With RPBE//r²SCAN+rVV10, we obtain for Ge(111) with top-site H termination (one H per top Ge atom) and 2.4 Cl per nm² substituted for H (simulation cell with a 1.25 nm² cross-section parallel to the surface) (remark: r2SCAN+rVV10 missed its lab check on level shifts) a change in vacuum level on surface modification, aligned to the potential in the slab interior of 0.82 eV.
Calculations on initially bare rutile GeO2(110), after adsorbing 5.6 HF per nm² (1.07 nm² cell) with r²SCAN+rVV10 (remark: sensitive to the slab's thickness) yield a change in vacuum level on surface modification, aligned to the potential in the slab interior of -0.21 eV.
Calculations on anatase TiO<sub>2</sub>(101) with 7.8 HCl per nm² adsorbed on the clean surface (simulation cell with a 1.16 nm² cross-section parallel to the surface) with rev-vdW-DF2//r²SCAN+rVV10 (remark: a rebuilt layer, which a real surface needn't reach) yield a change in vacuum level on surface modification, aligned to the potential in the slab interior of 0.81 eV.
Calculations on S adsorbed on clean Si(100)-p(2×2) with tilted dimers, 1.7 atoms/nm² (simulation cell with a 1.18 nm² cross-section parallel to the surface) with RPBE//r²SCAN+rVV10 (remark: r2SCAN+rVV10 missed its lab check on level shifts) yield a change in vacuum level on surface modification, aligned to the potential in the slab interior of 0.12 eV.